Computed values

At the HISS level, interstitial O near the interface of Hf0.5Zr0.5O2/SiO2 on Si(001) (0.3 Å into the amorphous Hf0.5Zr0.5O2 from interface 2, the first interface of SiO2 with Hf0.5Zr0.5O2, bonded to 1 Hf + 1 O + 1 Zr at charge 0, bonded to 1 Si + 1 Zr at charge -2, Fermi level at the VBM of Si, against O2 molecules) (remark: one site in one model; the defect moves or rebonds away from this site; not checked against measurements) shows a formation energy (charge -2) of -0.24 eV.
According to r²SCAN, interstitial O near the interface of SiO2 on 4H-SiC(11-20) (1.4 Å into the 4H-SiC from interface 1, bonded to 2 Si at charge +2, bonded to 3 Si at charge -2, Fermi level at the VBM of 4H-SiC, against O2 molecules) (remark: one site in one model; includes a wider rearrangement of the stack; its rebonding leaves an atom further out short of a bond; the defect moves or rebonds away from this site; not checked against measurements) has a formation energy (charge +2) of -1.47 eV and a formation energy (charge +1) of -1.80 eV.
According to r²SCAN, chlorine interstitial (Cl_i) in amorphous Ga-Zn oxide with Ga:Zn = 1:2 (at a site where it rests at charge -1 as a chloride ion, with Cl bonded to Zn at 2.29 Å, Zn at 2.59 Å, Zn at 2.78 Å, Zn at 2.79 Å, Fermi level at the conduction band minimum, against ½Cl2) (remark: a learned potential made the glass; not checked against measurements; one site in one model; includes a lasting rearrangement of the glass) has a formation energy (charge -1) of -1.36 eV.
According to RPBE//rev-vdW-DF2, atomic H adsorbed on Ru/Si-terminated CsCl-type RuSi(110) precovered with 14.4 Si per nm² (0.97 nm² cell) (remark: the same calculation in rev-vdW-DF2 missed its lab check on clean surfaces; the surface itself rearranges) has a formation energy (against H2(g)) of -0.20 eV and a change in adsorption energy from the clean surface (positive if weaker) of -0.10 eV.
According to rev-vdW-DF2, the CH₂ adsorbate on the CoSi(100) slab with mixed Co–Si termination and a pre-existing adlayer of 6.8 CH₃ units per nm² (1.17 nm² cell) (remark: this method missed its lab check on clean surfaces; the layer rearranges into a higher form than its reference, and a lower one may exist) has a formation energy (against CH4(g) and H2(g)) of 1.52 eV and a change in adsorption energy from the clean surface (positive if weaker) of 0.68 eV.
According to HISS, an N vacancy near the interface of amorphous Al2O3 on amorphous Si3N4 (3.1 Å into the amorphous Si3N4 from interface 2, at a site bonded to 3 Si, Fermi level at the VBM of amorphous Si3N4, against N2 molecules) (remark: one site in one model; the carrier is trapped on other atoms nearby; not checked against measurements) has a formation energy (charge +2) of 0.55 eV.
At the rev-vdW-DF2 level, HfHCpCl2 adsorbed on Hf/N-terminated HfN(100) (remark: this method missed its lab check) shows a formation energy (against Hf(s), CH4(g), HCl(g) and H2(g)) of -1.69 eV.
According to rev-vdW-DF2, the H adatom on Si-terminated tetragonal WSi₂(112) at an initial N coverage of 7.2 nm⁻² (1.24 nm² cell) (remark: this method missed its lab check on clean surfaces; the surface itself rearranges) has a formation energy (against H2(g)) of -0.57 eV and a change in adsorption energy from the clean surface (positive if weaker) of 0.00 eV.